First-principles data

Pb₇STe₆ (R3̄m); revPBE0+SOC; calculated VBM–CBM gap 0.73 eV
Ba₈SbAs₃ (Amm2); GGA-PBEsol; calculated VBM–CBM gap 0.00 eV